With r2SCAN+rVV10, we obtain for C4H4CdCl2N6 (C2/c, #15) a mean Cd Bader volume of 15.4 Å³, a mean C Bader volume of 8.9 Å³, a mean N Bader volume of 13.3 Å³, a mean H Bader volume of 5.3 Å³ and a mean Cl Bader volume of 32.1 Å³.

Calculations on C2KO6V (P-1, #2) with r2SCAN+U yield a me* (DOS) of 7.6 mₑ, a NC (300 K) of 5.2e+20 cm⁻³, an energy separation to the next conduction band of the same spin of 1.19 eV, a hole eff. mass of 22 mₑ, a valence band DOS mass of 21 mₑ and an effective density of states in the valence band at 300 K of 2.5e+21 cm⁻³.

With r2SCAN+rVV10, we obtain for C12H8INO2 (Fdd2, #43) a bulk modulus of 16 GPa.

With DFT-r2SCAN, we obtain for Sc6Ni2N (P21/c) an unscreened plasma frequency of 1.87 eV, a Fermi-surface rms average of vF of 1.47 ×10⁵ m/s, a ρ·λ of 22.2 ×10⁻¹⁶ Ω m², a plasma frequency along the direction where it is lowest of 1.53 eV, a maximum Drude plasma frequency of 2.24 eV and a resistivity × MFP along the best axis of 15.4 ×10⁻¹⁶ Ω m².

With DFT-r2SCAN, we obtain for LaPd (Pnma, #62) a per-atom electron population of the occupied La(5d) states of 2.1, a centroid of the occupied La 5d PDOS (EF = 0) of -2.11 eV, a per-atom electron population of the occupied La(4f) states of 0.2, a centroid of the occupied La 4f PDOS (EF = 0) of -2.29 eV, a per-atom electron population of the occupied Pd(4d) states of 9.2 and a centroid of the occupied Pd 4d PDOS (EF = 0) of -3.35 eV.

With r2SCAN+rVV10, we obtain for Ba2GeSe (Cmcm, #63) a lightness (L*) of 62, a color coordinate a* of -1, a b* of -1 and a CIELAB chroma C* of 2.

With r2SCAN+rVV10, we obtain for Ag2Cl8NpSr (P-1, #2) a cell volume per atom of 27.1 Å³ per atom.

With DFT-r2SCAN, we obtain for NTi2VZn (P4/mmm, #123) a λ at the reflectance dip of 400 nm and a dip reflectance of 46 %.

Calculations on Cl4INaPb2 (C2/m, #12) with r2SCAN+rVV10 yield a hole mass mh at 11 degrees from [101] of 0.41 mₑ, a mh* (∥ b) of 1.2 mₑ and a hole mass mh at 16 degrees from [10−1] of 1.6 mₑ.

Calculations on NaGaTe2 (I4/mcm) with r2SCAN+rVV10 yield an E_f of -0.71 eV per atom.

Calculations on Br6KPuSr (P-31c, #163) with r2SCAN+U yield a per-atom electron population of the occupied K(3p) states of 6.0, a normalized first moment of the occupied K 3p projected density of states about the VBM of -12.74 eV, a per-atom electron population of the occupied Pu(6d) states of 1.9, a per-atom electron population of the occupied Pu(5f) states of 5.2, a normalized first moment of the occupied Pu 5f projected density of states about the VBM of -0.56 eV and a per-atom electron population of the occupied Br(4p) states of 5.5.

Calculations on CaMg3Pd (Pnma, #62) with DFT-r2SCAN yield a D(EF) of 0.48 per eV per atom.

Calculations on SrFeO2Br (C2/m) with r2SCAN+U yield a mean Sr Bader volume of 18.1 Å³, a mean Fe Bader volume of 9.1 Å³, a mean O Bader volume of 15.1 Å³ and a mean Br Bader volume of 38.2 Å³.

With r2SCAN+U, we obtain for Ba2CoPaO6 (Fm-3m) a shortest Co–O bond length of 1.96 Å, a shortest Pa–O bond length of 2.16 Å and a shortest Ba–O bond length of 2.92 Å.

With r2SCAN+U, we obtain for CNa3O7PV (P2_1/m, #11) a net magnetic moment μ of 0.00 Bohr magnetons per atom.

With DFT-r2SCAN, we obtain for Ag2Cu2F7 (C2/m, #12) a cell volume per atom of 14.8 Å³ per atom.